When InNb3O6 (P6322) is calculated with r²SCAN, the computed least direct gap is 1.30 eV.
We ran r²SCAN on the Ga2O3(010) surface (Cc, #9) and found that its surface energy is 1.20 J/m2.
When CrGaFe2O6 (Cm, #8) is calculated with r²SCAN+U, the computed least direct gap is 1.99 eV.
We ran r²SCAN+U on MnCrOF2 (P1) and found that its volume is 12.9 Å³/atom.